Simulation summary

r²SCAN+U, at the excited state's structure run on YLuGd₂Si₂O₁₀ (space group P1̄), site: Gd1 finished: Ce³⁺ 5d-to-CB energy separation ΔE = 0.79 eV
r2SCAN run on YAM (yttrium aluminium monoclinic) finished: G-modulus = 70 GPa, Young's modulus = 181 GPa